Simulation summary

Within HSE, antimony incorporated on the copper sublattice in orthorhombic Sr2CuO3 in Immm (substituted fraction x = 1/5) (remark: doubtful: the average over energy may be far from the value at the Fermi level itself, and can even change the other way) is found to have a density of states within about 0.4 eV of the Fermi energy of 0.107 states/eV per atom.
Within HISS, CrPtNi6 in Fmmm is found to have a density of states within about 0.4 eV of the Fermi energy of 0.213 states/eV per atom, a spin polarisation in the vicinity of the Fermi level of 0.07 % and a max. atomic spin moment m_s of 3.202 μ_B.
Within r²SCAN, sulfur incorporated on the arsenic sublattice (site 2 of 2) in tetragonal Y4SiAs2Se in I-4m2 (substituted fraction x = 1/8) is found to have a density of states within about 0.4 eV of the Fermi energy of 0.170 states/eV per atom.
Within BEEF-vdW, triclinic Ta2W2S7Te in P1 is found to have a density of states within about 0.4 eV of the Fermi energy of 0.459 states/eV per atom.
A neutral calcium antisite on the zinc site in hexagonal CaMg6Zn6 in P6/mmm (calculated in a cell of 39 atoms) was studied in GGA-PBEsol, where its density of states within about 0.4 eV of the Fermi energy equals 0.344 states/eV per atom.
Within r²SCAN, monoclinic MgY2Zn2Cd2 in C2/m is found to have a density of states within about 0.4 eV of the Fermi energy of 0.550 states/eV per atom, an isotropic shear modulus μ (Hill approximation) of 28.08 GPa, a Hill-averaged Young's modulus of 73.48 GPa, an alloy formation enthalpy from the C2/m parent compounds MgY2Zn4 and MgY2Cd4 of -0.817 meV per atom, a Voigt-Reuss-Hill Poisson ratio ν_VRH of 0.308 and a longitudinal sound velocity v_l (polycrystalline) of 4.110 km s⁻¹.
Within r²SCAN, niobium incorporated on the titanium sublattice in H-phase Ti2AlN (substituted fraction x = 1/16) is found to have a density of states within about 0.4 eV of the Fermi energy of 0.414 states/eV per atom.
tetragonal CaRu2BSnSi in P4mm was studied in r²SCAN, where its density of states within about 0.4 eV of the Fermi energy equals 0.272 states/eV per atom and its alloy formation enthalpy from the P4/mmm parent compounds CaRu2BSi2 and CaRu2BSn2 equals -31.31 meV per atom.